Crystal & Case & Method & Remark & Magnetic moment within the Ga(OH)'s atomic spheres (at 167.8 fs) [μB] & Magnetic moment within the Ga(OH)'s atomic spheres (at 232.3 fs) [μB] \\
\hline
(110) surface of GaAs with one OH bonded to each surface Ga and one H bonded to each surface As & recoil ejection of Ga(OH) from the surface, kick along the outward normal to the group Ga(OH) as a whole, which has 3 Ga-As bonds to the surface and whose Ga lies 1.94 Å below the highest atom, 1.35 nm² cell at 0 K, one trajectory after a recoil of 6.641 eV & r²SCAN molecular dynamics & may be off, as the trajectory didn't conserve energy well & 0.00 & 0.00 \\